Simulation summary

| Compound | Symmetry | System | Theory | Electron work function [eV] |
|---|---|---|---|---|
| PdAu3Sn6 | P3m1 | (11-20) surface, 9.0 Å film | HSE06 | 4.45 |